Simulation summary

When ZrSBr in F-43m is calculated with DFT (r2SCAN), the volume per atom is 25.7 Å^3/atom.
We ran DD-r2SCANH with spin-orbit coupling on BaBr2·2H2O in C2/c and found that its Eg^dir − Eg (DD-r2SCANH) is 0.00 eV.
When BaGeCl4 in P21 is calculated with DFT (r2SCAN), the STH binding energy is 1.03 eV and the self-trapped hole level depth is 2.65 eV.
When threefold-coordinated oxygen vacancy in polar HfO2 at Δμ(O) = −2 eV is calculated with r2SCAN (Freysoldt) (remark: Fermi level 2 eV below the conduction edge), the formation energy E_f is 4.43 eV.
When the (001) surface of AlOF in Pmmn is calculated with band alignment in G0W0 (on r2SCAN's bands), the IP (G0W0) is 10.40 eV and the one-shot GW electron affinity at the most stable facet is 0.62 eV.
When MgNbN2 in R-3m is calculated with DFT (r2SCAN), the volume per atom is 10.4 Å^3/atom.
When interstitial H (H(i)) in NiGaGe in F-43m is calculated with DFT (r2SCAN), the H binding energy (one added atom) is -0.99 eV, the change in cell volume induced by one extra hydrogen atom is 4.7 Å3 and the Δμ_tot of the cell upon incorporation of a single H atom is 0.00 μB.
When a neutral Ti vacancy (VTi) in TiPt8 in I4/mmm is calculated with DFT (r2SCAN), the total magnetic moment change ΔM upon vacancy formation is 0.00 μB.
When ilmenite MgSnO3 is calculated with hybrid DFT (HSE06), the calculated lowest direct bandgap is 4.77 eV.
We ran DFT (r2SCAN) on ZnBeAlF7 in P21/m and found that its volume per atom is 12.1 Å^3/atom.
We ran hybrid DFT (HSE06) on DyCoSi3 in P-6m2 (remark: 4f levels left out) and found that its calculated bandgap is 0.00 eV.
We ran hybrid DFT (HSE06) on Ca3NCl3 in Pm-3m and found that its calculated bandgap is 2.52 eV.
When InSbO4 in P-421m is calculated with r2SCAN+rVV10, the formation energy ΔEcp relative to the most competing phases is 14 meV/atom.
We ran DFT (r2SCAN) on LaNbO4 in I41/amd and found that its net spin moment is 0.00 μB per atom.
We ran DFT (PBE) on the (10-10) BaRh surface in P63/mmc and found that its specific surface energy is 0.52 J/m2.
We ran PBEsol energies in the five-frequency model on thallium in copper at −1.5 GPa and 230 °C (remark: positive pressure is hydrostatic tension) and found that its solute diffusion activation energy is 1.84 eV.